DFT results

In experiments on GaSe (phase not stated), the electron affinity is 3.35 eV. At the HSE12s level, an isolated sheet of γ′-GaSe (number of layers: 2) shows an electron affinity of 3.6 eV.

According to vdW-DF-C09, an isolated sheet of monoclinic Pb2MgI6 [C2/m] (1-layer) has an electron affinity of 3.6 eV.